{"compound": "Ge DB backed by three Ge atoms near the Ge(001)/Al2O3 interface", "system": "0.3 Å into the Ge from interface 1, the upper (001) face of Ge against Al2O3", "method": "r2SCAN meta-GGA", "remark": "one site in one model; shallow levels aren't counted; includes a wider rearrangement of the stack", "charge state stable for all Fermi levels in the Ge band gap [e]": 1}
{"compound": "amorphous mixed oxide of indium, gallium and zinc in the atomic proportions 2:2:1", "system": "O atom (bonded to 3 In and 1 Zn; 2.90 Å from the defect) at interstitial H (charge -1; as a hydroxyl; nearest metals Zn at 2.5 Å, In at 2.7 Å, Zn at 2.7 Å, In at 3.0 Å and Ga at 3.1 Å)", "method": "LAK on r2SCAN geometries", "remark": "such values missed their lab check; a learned potential made the glass; metals trap two of the electrons, and in HSE06 such forms are almost never as stable as charge +1", "electric quadrupole coupling constant C_Q of the O-17 nucleus [MHz]": 1.54}